{"formula": "N diffusion into the Si/Ti-terminated TiSi(210) surface", "case": "axes b < c < a, the most weakly bound atom of an adsorbed layer of 5.1 N atoms/nm² (5 per cell), with the others left on the surface, from its most stable site on the surface to that up to 2.15 Å deep", "xc": "r²SCAN+rVV10 + harmonic transition-state theory on rescaled rev-vdW-DF2 geometries and vibrations", "remark": "not checked against measurements", "log₁₀(k/s⁻¹) at 200 °C": -0.1, "log₁₀(k/s⁻¹) at 300 °C": 2.2, "log₁₀(k/s⁻¹) at 400 °C": 3.8}
{"formula": "inward diffusion of S at the Pd(111) surface", "case": "1.7 S atoms/nm², from its most stable site up to 2.15 Å deep to that 2.15 to 4.3 Å deep", "xc": "r²SCAN+rVV10 + harmonic transition-state theory on rescaled rev-vdW-DF2 geometries and vibrations", "remark": "not checked against measurements; a host atom moved far off its site; the saddle leads to a state with a displaced host atom", "log₁₀(k/s⁻¹) at 200 °C": -5.0, "log₁₀(k/s⁻¹) at 300 °C": -1.9, "log₁₀(k/s⁻¹) at 400 °C": 0.3}
{"formula": "inward diffusion of N at the Al/Ni-terminated NiAl(110) surface", "case": "the most weakly bound atom of an adsorbed layer of 10.0 N atoms/nm² (7 per cell), with the others left on the surface, from its most stable site on the surface to that up to 2.15 Å deep", "xc": "r²SCAN+rVV10 + harmonic transition-state theory on rescaled rev-vdW-DF2 geometries and vibrations", "remark": "not checked against measurements; the layer reconstructs the surface, and other reconstructions may be lower; metastable, as a structure with a displaced host atom lies over 1 eV lower", "log₁₀(k/s⁻¹) at 200 °C": -6.0, "log₁₀(k/s⁻¹) at 300 °C": -2.7, "log₁₀(k/s⁻¹) at 400 °C": -0.4}
{"formula": "inward diffusion of H at the Al/Ru-terminated RuAl(110) surface", "case": "1.3 H atoms/nm², from its most stable site on the surface to that up to 2.15 Å deep, no tunneling", "xc": "RPBE + harmonic transition-state theory on rescaled rev-vdW-DF2 geometries and vibrations", "remark": "not checked against measurements", "log₁₀(k/s⁻¹) at 200 °C": 1.7, "log₁₀(k/s⁻¹) at 300 °C": 3.7, "log₁₀(k/s⁻¹) at 400 °C": 5.1}
{"formula": "glassy InGaZnO4", "case": "reaction Ga-O + NH3 → Ga-NH2 + H-O of one molecule with one Ga-O bond, one site selected for a low-lying product, d(Ga–O) = 1.85 Å, attacked Ga with 5 O neighbors, leaving O with 1 Ga and 2 In, ∠ at O = 97° and 150° from this bond", "xc": "transition-state theory on r²SCAN+rVV10", "remark": "not checked against measurements; a learned potential made the glass; other bonds change too; the search is unsure in glasses with a metal; includes the molecule's move from another atom, where it may react more easily; the attacked bond doesn't fully break; no tunnelling or back reaction", "log₁₀ k (k in s⁻¹, from the reactant complex, 400 °C)": 2.7, "log₁₀ k (k in s⁻¹, from the reactant complex, 900 °C)": 7.2}
{"formula": "H diffusion toward the bulk at the Ru(10-11) surface", "case": "weakest-bound adatom at 10.6 H/nm² coverage (7 per cell), other adatoms staying on the surface, most stable site within 2.15 Å of the surface → most stable site at 2.15–4.3 Å depth, tunneling neglected", "xc": "rev-vdW-DF2 + harmonic transition-state theory", "remark": "not checked against measurements", "log₁₀(k/s⁻¹) at 200 °C": 5.1, "log₁₀(k/s⁻¹) at 300 °C": 6.5, "log₁₀(k/s⁻¹) at 400 °C": 7.5}
{"formula": "inward diffusion of O at the Si-terminated MnP-type RhSi(011) surface", "case": "in the b < a < c setting, the least strongly adsorbed atom of 5.1 O atoms/nm² (4 atoms/cell), the others still on the surface, from the most stable adsorbed site to the most stable site in the top 2.15 Å", "xc": "BEEF-vdW + harmonic transition-state theory on rescaled rev-vdW-DF2 geometries and vibrations", "remark": "not checked against measurements; metastable, as a structure with a displaced host atom lies lower; the saddle leads to a state with a displaced host atom", "log₁₀(k/s⁻¹) at 200 °C": -6.1, "log₁₀(k/s⁻¹) at 300 °C": -2.8, "log₁₀(k/s⁻¹) at 400 °C": -0.5}
{"formula": "outward migration of H at the FM Co(0001) surface", "case": "weakest-bound H, 14.7/nm² coverage (7 per cell), rest still adsorbed on the surface, transfer from the most stable site 0–2.15 Å deep up to the most stable surface site, no tunneling correction", "xc": "r²SCAN+rVV10 + harmonic transition-state theory on rescaled rev-vdW-DF2 geometries and vibrations", "remark": "not checked against measurements; the saddle leads to a state with another adatom moved", "log₁₀(k/s⁻¹) at 200 °C": 9.6, "log₁₀(k/s⁻¹) at 300 °C": 10.2, "log₁₀(k/s⁻¹) at 400 °C": 10.6}